Simulation summary

According to r2SCAN+U, monoclinic Na2Ca2NpO6 in C2/m has a Bader partial charge averaged over Na sites of 0.88 e, a Bader partial charge averaged over Ca sites of 1.56 e, a Bader partial charge averaged over Np sites of 2.73 e and a Bader partial charge averaged over O sites of -1.27 e.

According to DFT (r2SCAN), PrRu4Sb12 in Im-3 has a Bader partial charge averaged over Pr sites of 1.62 e, a Bader partial charge averaged over Ru sites of -0.54 e and a Bader partial charge averaged over Sb sites of 0.04 e.

According to DFT (r2SCAN), monoclinic VMnPd3 in C2/c has a Bader partial charge averaged over V sites of 1.10 e, a Bader partial charge averaged over Mn sites of 0.75 e and a Bader partial charge averaged over Pd sites of -0.62 e.

According to r2SCAN+rVV10, monoclinic Na2U3S8 in C2/m has a Bader partial charge averaged over Na sites of 0.88 e, a Bader partial charge averaged over U sites of 2.17 e and a Bader partial charge averaged over S sites of -1.03 e.

At the r2SCAN+U level, orthorhombic MnTiSb2O8 in Cmmm shows a Bader partial charge averaged over Mn sites of 1.61 e, a Bader partial charge averaged over Ti sites of 2.43 e, a Bader partial charge averaged over Sb sites of 3.07 e and a Bader partial charge averaged over O sites of -1.27 e.

At the DFT (r2SCAN) level, orthorhombic CaMg6Zn6 in Immm shows a Bader partial charge averaged over Ca sites of 1.27 e, a Bader partial charge averaged over Mg sites of 1.34 e and a Bader partial charge averaged over Zn sites of -1.47 e.

According to DFT (r2SCAN), monoclinic MoRhPd4 in P2/m has a Bader partial charge averaged over Mo sites of 0.89 e, a Bader partial charge averaged over Rh sites of -0.26 e and a Bader partial charge averaged over Pd sites of -0.16 e.

At the r2SCAN+rVV10 level, tetragonal Li2HgCl4 in P-42m shows a Bader partial charge averaged over Li sites of 0.90 e, a Bader partial charge averaged over Hg sites of 0.89 e and a Bader partial charge averaged over Cl sites of -0.67 e.